Computed values

## CH3OH on the (110) surface of molybdenum precovered with 12.5 CO species per nm², 1.12 nm² cell
rev-vdW-DF2 results
d_min(O–Mo), adsorbate O to surface Mo: 2.25 Å
adsorbate C–H bond length: 1.09 Å
adsorbate C–O bond length: 1.47 Å
adsorbate O–H bond length: 0.98 Å